Calculations on rhombohedral Al₂B₅N₄Sb₃ (space group R3m) with r2SCAN+rVV10 yield a N(E) within ~0.4 eV of EF of 0.206 states/eV per atom.
With r²SCAN, we obtain for tetragonal iron zirconium fluoride (FeZrF₆) (space group P4/mmm) (33% unlike-species pairs, P4/mmm ordering) a N(E) within ~0.4 eV of EF of 0.367 states/eV per atom, a spin polarization near the Fermi level of -76.35 %, a max. atomic spin moment ms of 3.958 μB and an E − E(Fm3̄m ordering) of 143.2 meV atom⁻¹.
Calculations on orthorhombic strontium calcium selenide (SrCaSe₄) (space group Imma) with HSE yield a N(E) within ~0.4 eV of EF of 0.273 states/eV per atom.
Calculations on Au3AgIn3Sb2 (space group C2221) with GGA-PBEsol yield a N(E) within ~0.4 eV of EF of 0.348 states/eV per atom and an E − E(I4̄m2 ordering) of -5.850 meV atom⁻¹.
With GGA-PBEsol, we obtain for cubic lutetium manganese selenide (LuMn₆Se₈) (space group Fm3̄m) (remark: not the ground state) a N(E) within ~0.4 eV of EF of 0.894 states/eV per atom, a spin polarization near the Fermi level of -64.01 % and a max. atomic spin moment ms of 3.918 μB.
With r2SCAN+D3(BJ)-ATM+SOC, we obtain for tetragonal gold gallium fluoride (AuGaF₅) (space group P4/n) (remark: doubtful: differences from other cells or methods may come from unequal k-meshes, smearings or other settings) a N(E) within ~0.4 eV of EF of 0.174 states/eV per atom.
Experimentally, MnTe2 (Pa-3) has an ordered moment of 5 μB (cubic, for Mn, 4.2 K). Calculations on pyrite-type MnTe₂ with SCAN+rVV10 yield a N(E) within ~0.4 eV of EF of 0.421 states/eV per atom, a max. atomic spin moment ms of 4.382 μB and a relative energy E_rel (reference: R3̄m structure) of 73.49 meV atom⁻¹.
With GGA-PBEsol, we obtain for trigonal Ta₃Mn₇FeAl intermetallic (space group P3m1) a N(E) within ~0.4 eV of EF of 1.194 states/eV per atom, a spin polarization near the Fermi level of -0.04 % and a max. atomic spin moment ms of 0.583 μB.
Calculations on trigonal zirconium tin platinum selenide (ZrSnPt₃Se₁₀) (space group P3m1) ((0001)-plane biaxial strain: +1.6%, cell clamped out of plane) with HSE06+D3(BJ) yield a N(E) within ~0.4 eV of EF of 0.106 states/eV per atom, a total energy per atom referenced to zero strain of 7.298 meV atom⁻¹ and an average in-plane stress (tensile positive) of 3.336 GPa.
With GAM, we obtain for tetragonal ClCsOTl₂ (space group P4/mbm) a N(E) within ~0.4 eV of EF of 0.134 states/eV per atom.
With HSE, we obtain for orthorhombic niobium tungsten chromium nitride (Nb₄WCr₃N₄) (space group Amm2) (+1% [100] uniaxial strain, lateral dimensions fixed) a N(E) within ~0.4 eV of EF of 0.275 states/eV per atom, a total energy per atom referenced to zero strain of 2.293 meV atom⁻¹ and an applied uniaxial stress (σ > 0 for tension) of 6.194 GPa.
With GGA-PBEsol, we obtain for triclinic CuO₄W (space group P1̄) a N(E) within ~0.4 eV of EF of 0.390 states/eV per atom.
With SCAN+rVV10, we obtain for Sn2S2TeSe (space group Pmc21) a N(E) within ~0.4 eV of EF of 0.128 states/eV per atom.
With r²SCAN, we obtain for orthorhombic AlCo₂Fe₄Hf₄In₃Rh₂ (space group Fmm2) a N(E) within ~0.4 eV of EF of 0.333 states/eV per atom.
Calculations on cubic Zr₈V₃CrIr₄ intermetallic (space group Pm3̄m) with GGA-PBEsol yield a N(E) within ~0.4 eV of EF of 0.906 states/eV per atom, a spin polarization near the Fermi level of -43.85 % and a max. atomic spin moment ms of 1.470 μB.
With r2SCAN+D3(BJ), we obtain for monoclinic vanadium tin platinum selenide (VSnPtSe₆) (space group Cm) (non-spin-polarized) a N(E) within ~0.4 eV of EF of 0.510 states/eV per atom.
With BEEF-vdW, we obtain for monoclinic ruthenium nickel silicide (Ru₅NiSi₆) (space group C2/m) a N(E) within ~0.4 eV of EF of 0.434 states/eV per atom.
Calculations on trigonal zirconium niobium molybdenum sulfide (ZrNb₂MoS₈) (space group P3m1) with LDA yield a N(E) within ~0.4 eV of EF of 0.467 states/eV per atom.
With r²SCAN, we obtain for tetragonal BFe₅Ge₂ (space group I4/mcm) a N(E) within ~0.4 eV of EF of 0.618 states/eV per atom, a spin polarization near the Fermi level of -50.54 % and a max. atomic spin moment ms of 2.461 μB.
Calculations on ZrTiPt10P2 (space group I4/mmm) (on the lattice of TiAlPt10P2) with GGA-PBEsol yield a N(E) within ~0.4 eV of EF of 0.477 states/eV per atom.
Calculations on orthorhombic Ta₂Ni₃PdAu₂ intermetallic (space group C222) with GGA-PBEsol yield a N(E) within ~0.4 eV of EF of 0.721 states/eV per atom.
With r2SCAN-L, we obtain for rhombohedral BiS₃Sb₃ (space group R3̄m) a N(E) within ~0.4 eV of EF of 0.090 states/eV per atom.
With TPSS, we obtain for monoclinic Al₄GeRu₆Si (space group C2/m) ([100] axis strained uniaxially by +1%) a N(E) within ~0.4 eV of EF of 0.575 states/eV per atom, a total energy per atom referenced to zero strain of 1.285 meV atom⁻¹ and an applied uniaxial stress (σ > 0 for tension) of 3.145 GPa.
With r²SCAN, we obtain for tetragonal MnCo₂Al₂Ga₂ intermetallic (space group P4mm) (remark: doubtful) a N(E) within ~0.4 eV of EF of 0.428 states/eV per atom, a spin polarization near the Fermi level of -5.34 % and a max. atomic spin moment ms of 2.834 μB.
With MS0, we obtain for orthorhombic chromium gold silicide (Cr₂Au₅Si) (space group Pbam) (remark: not the ground state) a N(E) within ~0.4 eV of EF of 0.373 states/eV per atom, a spin polarization near the Fermi level of 14.22 % and a max. atomic spin moment ms of 3.670 μB.
With GGA-PBEsol, we obtain for tetragonal As₂BaMn₂O (space group P4/mmm) (ferromagnetic alignment) a N(E) within ~0.4 eV of EF of 0.572 states/eV per atom, a spin polarization near the Fermi level of -30.23 % and a max. atomic spin moment ms of 3.068 μB.
Calculations on tetragonal Rh₃Ni₃Ru₂Al₈ intermetallic (space group P4/mmm) (67% unlike-species pairs, P4/mmm ordering) with MN15-L yield a N(E) within ~0.4 eV of EF of 0.353 states/eV per atom.
Calculations on Sc2HfZr2Co2 (space group P1) (+2% uniaxial strain along [100]) with HSE (remark: doubtful: the average over energy may be far from the value at the Fermi level itself, and can even change the other way) yield a N(E) within ~0.4 eV of EF of 0.825 states/eV per atom.
With LDA, we obtain for ZrRuSi4C6 (space group Pmm2) a N(E) within ~0.4 eV of EF of 0.250 states/eV per atom.
With BLYP, we obtain for Ag8Al3Ga3 (space group Pm) (Pm order with 42% unlike pairs) a N(E) within ~0.4 eV of EF of 0.289 states/eV per atom.
With GAM, we obtain for tetragonal molybdenum chromium silicide (Mo₄CrSi₃) (space group I4/mcm) (biaxially strained by -1% in the (100) plane) a N(E) within ~0.4 eV of EF of 0.712 states/eV per atom.
Calculations on Sc4SbS2 (space group Cmcm) (-4.5% biaxial strain in the (001) plane, other dimensions held) with GGA-PBEsol yield a N(E) within ~0.4 eV of EF of 0.538 states/eV per atom, a total energy per atom referenced to zero strain of 57.81 meV atom⁻¹ and an average in-plane stress (tensile positive) of -11.51 GPa.